{"formula": "CrV4Se8", "sg": "F-43m", "xc": "DFT (r2SCAN)", "remark": "elastically unstable", "density ρ [g cm⁻³]": 5.36}
{"formula": "La6P2NSe3", "sg": "C2/m", "xc": "r²SCAN+rVV10", "imaginary part of the interband dielectric function at 0.5 eV": 15, "imaginary part of the interband dielectric function at 0.75 eV": 11, "imaginary part of the interband dielectric function at 1 eV": 5.3, "imaginary part of the interband dielectric function at 1.25 eV": 2.4, "imaginary part of the interband dielectric function at 1.5 eV": 1.3, "imaginary part of the interband dielectric function at 2 eV": 0.81}
{"formula": "Fe2NiPd9", "sg": "P4/mmm", "xc": "DFT (r2SCAN)", "Fe magnetic moment [Bohr magnetons]": 3.54, "Ni magnetic moment [Bohr magnetons]": 1.13}
{"formula": "Sc2MoNi9", "sg": "P4/mmm", "xc": "DFT (r2SCAN)", "main component V_zz of the EFG tensor at Sc [×10²¹ V/m²]": -0.08, "η of the EFG at Sc": 0.00, "magnitude of e²qQ/h at the Sc site [MHz]": 0.449, "Sc NQR frequency ν_NQR (highest line) [MHz]": 0.096, "main component V_zz of the EFG tensor at Mo [×10²¹ V/m²]": 2.16, "η of the EFG at Mo": 0.00}